Calculated properties

formula  symmetry  functional  result
Sc₃TiC₂S₂  P3m1, trigonal  r2SCAN  orbital-resolved DOS at E_F for Sc 3d (eV⁻¹ per Sc atom) 0.40; orbital-resolved DOS at E_F for Ti 3d (eV⁻¹ per Ti atom) 0.95; orbital-resolved DOS at E_F for C 2p (eV⁻¹ per C atom) 0.056; orbital-resolved DOS at E_F for S 3p (eV⁻¹ per S atom) 0.050
Cu₁₅Zn  P4/mmm, tetragonal  r2SCAN  orbital-resolved DOS at E_F for Cu 3d (eV⁻¹ per Cu atom) 0.096; orbital-resolved DOS at E_F for Zn 3d (eV⁻¹ per Zn atom) 0.007
Sr₁₀TiRu₄O₂₀  I4/mmm, tetragonal  r2SCAN  orbital-resolved DOS at E_F for Sr 4d (eV⁻¹ per Sr atom) 0.024; orbital-resolved DOS at E_F for Ti 3d (eV⁻¹ per Ti atom) 0.001; orbital-resolved DOS at E_F for Ru 4d (eV⁻¹ per Ru atom) 1.00; orbital-resolved DOS at E_F for O 2p (eV⁻¹ per O atom) 0.089
La₅NiSn₂  Pbam, orthorhombic  r2SCAN  orbital-resolved DOS at E_F for La 5d (eV⁻¹ per La atom) 0.73; orbital-resolved DOS at E_F for La 4f (eV⁻¹ per La atom) 0.056; orbital-resolved DOS at E_F for Ni 3d (eV⁻¹ per Ni atom) 0.27; orbital-resolved DOS at E_F for Sn 5s (eV⁻¹ per Sn atom) 0.005; orbital-resolved DOS at E_F for Sn 5p (eV⁻¹ per Sn atom) 0.19
AgZn₂MnS₄  I-42m, tetragonal  r2SCAN  orbital-resolved DOS at E_F for Ag 4d (eV⁻¹ per Ag atom) 0.29; orbital-resolved DOS at E_F for Zn 3d (eV⁻¹ per Zn atom) 0.019; orbital-resolved DOS at E_F for Mn 3d (eV⁻¹ per Mn atom) 0.55; orbital-resolved DOS at E_F for S 3p (eV⁻¹ per S atom) 0.47
CuMn₃I₈  C2/m, monoclinic  r²SCAN+U+rVV10  orbital-resolved DOS at E_F for Cu 3d (eV⁻¹ per Cu atom) 0.73; orbital-resolved DOS at E_F for Mn 3d (eV⁻¹ per Mn atom) 0.024; orbital-resolved DOS at E_F for I 5p (eV⁻¹ per I atom) 0.24
Ni3Ti(PO4)4  Pm  r²SCAN+U  orbital-resolved DOS at E_F for Ni 3d (eV⁻¹ per Ni atom) 0.17; orbital-resolved DOS at E_F for Ti 3d (eV⁻¹ per Ti atom) 0.022; orbital-resolved DOS at E_F for P 3p (eV⁻¹ per P atom) 0.004; orbital-resolved DOS at E_F for O 2p (eV⁻¹ per O atom) 0.091
BaAgInBi2  I-4m2  r²SCAN+rVV10  orbital-resolved DOS at E_F for Ba 5d (eV⁻¹ per Ba atom) 0.11; orbital-resolved DOS at E_F for Ag 4d (eV⁻¹ per Ag atom) 0.009; orbital-resolved DOS at E_F for In 5s (eV⁻¹ per In atom) 0.048; orbital-resolved DOS at E_F for In 5p (eV⁻¹ per In atom) 0.040; orbital-resolved DOS at E_F for Bi 6s (eV⁻¹ per Bi atom) 0.009; orbital-resolved DOS at E_F for Bi 6p (eV⁻¹ per Bi atom) 0.082